First-principles data

ZrO₂ (space group Pca2₁, no. 29), uniaxially strained by +2.25% along [001] by rigid-ion Morse (force field) -> energy relative to the unstrained cell 7.646 meV/atom, uniaxial stress, positive in tension 9.561 GPa
AlCrNbC (space group P6₃mc, no. 186) by PET-OMat-S (machine-learned potential) (remark: without LO-TO splitting) -> highest zone-center phonon 627 cm-1
ordered Cd₀.₈Zn₀.₂Se₀.₈Te₀.₂ (space group R3m, no. 160), uniaxially strained by -2% along [0001] by DFT (PBE) -> lattice constant a 4.402 Å, lattice constant c 52.79 Å, density 5.390 g/cm³, mean distance to the nearest neighbour 2.632 Å, shortest distance from Cd to its first shell of neighbours 2.654 Å, longest distance from Cd to its first shell of neighbours 2.828 Å
BN, 2D form by DFT (PBEsol) -> lattice constant a 2.505 Å, mean distance to the nearest neighbour 1.446 Å, height between the outermost atoms 0.000 Å
MgGe₂Br₆ (space group P3̄m1, no. 164) by vdW-DF -> electron effective mass 0.46 m_e
SnO2, sheet, +1% uniaxial strain in its plane, at right angles to a shortest lattice vector by DFT (PBEsol) -> theoretical band gap 2.8 eV
ordered In₀.₅Sc₀.₂₅Al₀.₂₅N (space group Cm, no. 8), uniaxially strained by -1% along [100] by WC -> electron effective mass 0.19 m_e
H₂MnFeO₄ (space group Pmc2₁, no. 26), uniaxially strained by -0.5% along [010] by DFT (r2SCAN) -> theoretical band gap 0.0 eV